compound  space group  case  method  strain energy [meV per atom]  axial stress under uniaxial loading (tensile positive) [GPa]
orthorhombic Ba5SSe4  #71  uniaxially strained by +2.4% along [010]  DFT-LDA  6.080  2.318